First-principles data

We ran DFT-PBE on InBiSb₂Se₂Te₄ (Pm, monoclinic) and found that its mean distance from Bi to its 6 nearest neighbours is 3.055 Å and its mean distance from In to its 6 nearest neighbours is 3.012 Å.
We ran PBE+D3(BJ) on SnGeBiSb₃Te₈ (Cm, monoclinic) and found that its mean distance from Bi to its 6 nearest neighbours is 3.124 Å and its mean distance from Sb to its 6 nearest neighbours is 3.092 Å.
When Li2BiNbO6 (C2/m) is calculated with DFT-PBEsol, the mean distance from Bi to its 6 nearest neighbours is 2.110 Å.
We ran DFT-PBE on Ge₂ScBi₃Se₄Te₄ (Pmm2, orthorhombic) and found that its mean distance from Bi to its 6 nearest neighbours is 3.027 Å.
We ran DFT-PBE on Pd3Bi2Se2 (C2/m) and found that its mean distance from Bi to its 6 nearest neighbours is 2.946 Å.